Crystal & System & Functional & Remark & Isotropic hyperfine coupling constant A_iso of the 177Hf nucleus with the most spin density, charge state -3 [MHz] \\
\hline
O-deficient site (V_O) with 2 H added, close to the monoclinic HfO2(001)/a-SiO2 interface & z = 5.9 Å into m-HfO2, with z = 0 at interface 1 & HSE06 & one site in one model; its depth differs with its charge; this method missed its lab check & 4.3 \\